Computed values

HfSiO4 (I41/amd) by DFT-HSE06 => calculated direct band gap 7.61 eV, calculated density 6.94 g cm⁻³, E_hull (compound itself excluded from the hull) -22 meV atom⁻¹ [observed: density = 7 g/cm³ (tetragonal, 298 K)]
β-V2O5 (P21/m), (001) surface by r2SCAN+U+rVV10 => ionization energy 8.07 eV